Q: What does DFT (LDA) give for HfCu2SSe2 [C2/m] (remark: doubtful: it includes the strain energy of another functional's geometry)?
A: The enthalpy of formation is -0.77 eV atom⁻¹.

Task: estimate the DFT-r2SCAN result for Sc2Al3SiGe [P-1] (P-1 order with 0% unlike pairs).
Answer: enthalpy of formation -0.54 eV atom⁻¹